DFT results

HfZrO4 in Pc, La on Zr's site next to Ti on Hf's site, an ordered alloy, in its lowest form at each charge | HSE06 (remark: the pair may not be bound; the supercell may bias an open shell's anisotropy; not checked against measurements) | formation energy shift per percent of tensile biaxial (001) strain, q = -3, at E_F = E_V -274 meV/% | rate of change of formation energy with axial tensile strain, stress applied along [100] only, charge -3, electron chemical potential at the valence band maximum -12 meV/%